rev-vdW-DF2 gives AlClI3* → AlI3* + Cl* on Al/Cu-terminated η2-CuAl(001) (axes b < c < a) a Al-Cl distance in the transition state (breaking bond) of 3.03 Å, a magnitude of the transition state's imaginary frequency (rigid slab) of 24 cm-1, a net Bader charge on the adsorbate in the transition state of -1.30 e and a zero-point correction to the forward barrier of 0.00 eV. rev-vdW-DF2 gives the reaction Al(CH3)2Cl* → Al(CH3)2* + Cl* on Al-terminated RuAl(100) precovered with 1.9 chd per nm² (1.61 nm² cell, chd: 1,3-cyclohexadiene) a Al-Cl distance in the transition state (breaking bond) of 3.53 Å, a magnitude of the transition state's imaginary frequency (rigid slab) of 19 cm-1, a net Bader charge on the adsorbate in the transition state of -0.41 e and a zero-point correction to the forward barrier of -0.02 eV. rev-vdW-DF2 gives the reaction Al(EtCp)Cl2* → Al(EtCp)Cl* + Cl* on Al-terminated NiAl(100) a Al-Cl distance in the transition state (breaking bond) of 3.11 Å, a magnitude of the transition state's imaginary frequency (rigid slab) of 75 cm-1 and a zero-point correction to the forward barrier of -0.04 eV. rev-vdW-DF2 gives the Al(C2H5)Cl2* → Al(C2H5)Cl* + Cl* step on the (101) face of Al/Cu-terminated θ-CuAl2 a Al-Cl distance in the transition state (breaking bond) of 3.12 Å, a magnitude of the transition state's imaginary frequency (rigid slab) of 60 cm-1, a net Bader charge on the adsorbate in the transition state of -0.34 e and a zero-point correction to the forward barrier of -0.01 eV.